DFT results

rutile O₂Sn by GLLB-SC -> harmonic average of the effective mass of holes over crystal directions 1.775 mₑ
orthorhombic AgBaGa₂ (Cmcm) by PET-OMAD-S (machine-learned potential) (remark: without LO-TO splitting) -> highest Γ-point phonon frequency 176 cm^-1
tetragonal MgPb₄Se₂Te₃ (I4mm) by PBEsol (remark: without LO-TO splitting) -> highest Γ-point phonon frequency 204 cm^-1
PbHg2SSe2 (P3m1) by MS-PBEl -> ΔHf -0.13 eV atom⁻¹